Simulation summary

At the DFT (LDA) level, bromine incorporated on the selenium sublattice (Br_Se) (site 3 of 4) in monoclinic ordered Mg0.5Zn0.5S0.5Se0.5 [#6] (25% Br doping) shows a calculated maximum bandgap in the neighbourhood of the Fermi energy of 1.514 eV and a calculated electronic gap between occupied and empty levels of 0.000 eV.